| Formula | Symmetry | System | Method | Remark | Vacuum work function [eV] |
|---|---|---|---|---|---|
| V2Ti3C5 | - | (010)-oriented film, about 8 Å thick, with zirconium in place of the outermost titanium | HSE06 hybrid DFT | - | 3.44 |
| Nb3Se2 | - | isolated sheet | HSE06 hybrid DFT | - | 4.07 |
| Ni5In | Cmmm | (100) surface, 3.6 Å film | AM05 | - | 4.44 |
| PdNiSn2 | P-3m1 | (10-10) surface, 3.5 Å film | DFT (PBEsol) | doubtful | 4.44 |
| trigonal CuNi2Co2(10-10) surface | P-3m1, no. 164 | d_slab = 4.3 Å | r2SCAN meta-GGA | - | 4.30 |
| Au3Pd4 | - | (001)-oriented film, parent-cubic {110} orientation, thickness of about 10 Å, with replacement of the outermost palladium by silver | DFT (PBEsol) | - | 4.27 |
| Cu2Sb2S5 | - | Ti substituting for Sb in a sheet, substitution level 1/8 | DFT-LDA | - | 5.97 |
| tetragonal Ni2TbB2C(100) surface | I4/mmm, no. 139 | d_slab = 3.5 Å | DFT (PBEsol) | - | 4.31 |
| orthorhombic Bi2LaSb2(001) surface | Cmcm, no. 63 | d_slab = 9.5 Å | r2SCAN meta-GGA | - | 3.95 |
| trigonal AlMo2(10-11) surface | P-3m1, no. 164 | d_slab = 11.0 Å | DFT (PBEsol) | - | 4.00 |
| YbPb3 | - | (111) film, about 8 Å thick, with Pd for the outermost Pb | r2SCAN meta-GGA | - | 3.45 |
| CaRuO3 (calcium ruthenium trioxide) | - | (001)-oriented film, about 8 Å thick, with sulfur in place of the outermost oxygen | optPBE-vdW | - | 4.80 |